* Ho₂CoIn₈ (P4/mmm, tetragonal): DFT-r2SCAN G-modulus 36.2 GPa, modulus of elasticity in tension 92.1 GPa, Poisson's ratio σ 0.27, theoretical density 8.72 g/cc, bulk modulus B 67.0 GPa, elastic anisotropy index Aᵁ 0.08
* LuOs₃B₂ (P6/mmm, hexagonal): DFT-r2SCAN G-modulus 136 GPa, modulus of elasticity in tension 350 GPa, Poisson's ratio σ 0.29, theoretical density 16.2 g/cc, bulk modulus B 280 GPa, elastic anisotropy index Aᵁ 0.22
* MgAu₅ (C2/m, monoclinic): DFT-r2SCAN G-modulus 24.4 GPa, modulus of elasticity in tension 69.1 GPa, Poisson's ratio σ 0.41, theoretical density 16 g/cc, bulk modulus B 135 GPa, elastic anisotropy index Aᵁ 0.78
* Ti₃Mo₂Co (P4/mmm, tetragonal): DFT-r2SCAN G-modulus 35.9 GPa, modulus of elasticity in tension 101 GPa, Poisson's ratio σ 0.40, theoretical density 7.31 g/cc, bulk modulus B 171 GPa, elastic anisotropy index Aᵁ 0.85
* TiSn₂O₆ (P4₂/mnm, tetragonal): DFT-r2SCAN G-modulus 104 GPa, modulus of elasticity in tension 270 GPa, Poisson's ratio σ 0.29, theoretical density 6.10 g/cc, bulk modulus B 213 GPa, elastic anisotropy index Aᵁ 1.5
* marcasite-type FeP2 (Pnnm): DFT-r2SCAN G-modulus 170 GPa, modulus of elasticity in tension 392 GPa, Poisson's ratio σ 0.15, theoretical density 5.18 g/cc, bulk modulus B 185 GPa, elastic anisotropy index Aᵁ 0.45 [measured: density = 5.107 g/cm³ (loellingite, 298 K)]
* Y₂IrPtGa₄ (Amm2, orthorhombic): DFT-r2SCAN G-modulus 49.5 GPa, modulus of elasticity in tension 129 GPa, Poisson's ratio σ 0.31, theoretical density 9.57 g/cc, bulk modulus B 106 GPa, elastic anisotropy index Aᵁ 1.1
* SrCa₂Sn₉ (P4/mmm, tetragonal): DFT-r2SCAN G-modulus 25.9 GPa, modulus of elasticity in tension 65.7 GPa, Poisson's ratio σ 0.27, theoretical density 6.28 g/cc, bulk modulus B 47.9 GPa, elastic anisotropy index Aᵁ 0.10
* TlIBr (I4/mmm, tetragonal): r2SCAN+rVV10 G-modulus 5.1 GPa, modulus of elasticity in tension 13.8 GPa, Poisson's ratio σ 0.35, theoretical density 5.96 g/cc, bulk modulus B 14.9 GPa, elastic anisotropy index Aᵁ 18
* AgTeSe₂ (P4/mmm, tetragonal): r2SCAN+rVV10 G-modulus 20.5 GPa, modulus of elasticity in tension 56.1 GPa, Poisson's ratio σ 0.37, theoretical density 6.97 g/cc, bulk modulus B 72.4 GPa, elastic anisotropy index Aᵁ 2.5
* EuB5O7F3 (Cmc21): DFT-r2SCAN G-modulus 34.4 GPa, modulus of elasticity in tension 79.2 GPa, Poisson's ratio σ 0.15, theoretical density 3.55 g/cc, bulk modulus B 33.3 GPa, elastic anisotropy index Aᵁ 5.2
* NiCu8Zn3 (Pm): DFT-r2SCAN G-modulus 52.9 GPa, modulus of elasticity in tension 142 GPa, Poisson's ratio σ 0.34, theoretical density 8.93 g/cc, bulk modulus B 151 GPa, elastic anisotropy index Aᵁ 2.1
* La2Ru3 (Cmce): DFT-r2SCAN G-modulus 26.8 GPa, modulus of elasticity in tension 73.9 GPa, Poisson's ratio σ 0.38, theoretical density 8.78 g/cc, bulk modulus B 101 GPa, elastic anisotropy index Aᵁ 0.40
* ZrPdAuAl (P6₃mc, hexagonal): DFT-r2SCAN G-modulus 63.5 GPa, modulus of elasticity in tension 168 GPa, Poisson's ratio σ 0.32, theoretical density 9.89 g/cc, bulk modulus B 156 GPa, elastic anisotropy index Aᵁ 0.17
* V₂Ru₃ (I4/mmm, tetragonal): DFT-r2SCAN G-modulus 108 GPa, modulus of elasticity in tension 284 GPa, Poisson's ratio σ 0.32, theoretical density 9.91 g/cc, bulk modulus B 260 GPa, elastic anisotropy index Aᵁ 0.03
* La3Rh2Al4 (C2/m): DFT-r2SCAN G-modulus 32.4 GPa, modulus of elasticity in tension 84.5 GPa, Poisson's ratio σ 0.30, theoretical density 5.89 g/cc, bulk modulus B 71.4 GPa, elastic anisotropy index Aᵁ 0.47